First-principles data

## Al6Se5S (Cm), neutral aluminum vacancy (VAl) (site 6 of 6), 36 atoms per supercell, pure elements as reference
PBE+D3(BJ) results
E_f: 2.39 eV